DFT results

Hf2CAs (space group P6_3/mmc, No. 194), under biaxial strain of +2% in the (0001) plane, other dimensions fixed by v2-sregTM => calculated VBM–CBM gap 0.00 eV
GeS (space group Fm-3m, No. 225), constrained to the GeSe lattice by SCAN => calculated VBM–CBM gap 0.37 eV; vs expt.: unstrained GeS (phase not stated): band gap 1.65 eV (direct)